Calculated properties

formula, space group, system, functional, remark, work function [eV], experimental value
CrB, Cmcm, "(100) surface, 7.2 Å film", PBEsol, "doubtful: the cells may be in different spin or electronic states, so their differences needn't come from the stated change", 4.6, CrB (Cmcm): work function = 3.03 eV (298 K)
Ru2PtAl3, -, "(101)-cut slab, ~11 Å thick ({310} of the parent cubic lattice), outermost Al replaced by Ge", PBEsol, -, 4.4, -
BaRh2Zn2(100), "I4/mmm, no. 139", 11.2 Å thin film, PBEsol, -, 3.7, -
Zr2Ga(10-10), "P6_3/mmc, no. 194", 4.2 Å thin film, LDA, -, 3.9, -
LaZr2Ga2(100), "I4/mmm, no. 139", 8.5 Å thin film, AM05, -, 2.6, -
SrScSn(100), "P4/nmm, no. 129", 4.8 Å thin film, WC, -, 2.6, -
Rb2TiF5(010), "Immm, no. 71", 12.6 Å thin film, PBEsol, -, 3.0, -
K2N2Cl, -, "(010) film, about 8 Å thick (on the ordered crystal's own axes), with Rb for the outermost K", r²SCAN, -, 1.3, -
TaVB3(001), "Cmcm, no. 63", 9.1 Å thin film, r2SCAN+SOC, -, 4.6, -
Hf5RuRh4, -, "(110)-cut slab, ~9 Å thick", vdW-DF2, -, 3.9, -
V7Pt(100), "I4/mmm, no. 139", 6.3 Å thin film, TASK, -, 4.4, -
ScAuCuGa(110), "F-43m, no. 216", 6.7 Å thin film, EV93, -, 3.5, -